Simulation summary

When a N-for-O substitution paired with a Mg-site vacancy (NO–VMg) in rock-salt MgO (charge 0, spin 1/2, about Cs symmetry, nucleus: Mg with 5 O at 2.00 to 2.15 Å, 2.55 Å from the atom with the most spin) is calculated with DD-PBE0 on HSE06 geometries (remark: this charge is never the stable one; the isotropic part lacks core polarization), the isotropic HFCC of magnesium-25 is 0.24 MHz and the axial component b of the ²⁵Mg hyperfine tensor (A$_∥$ = A$_{iso}$ + 2b) is -0.36 MHz.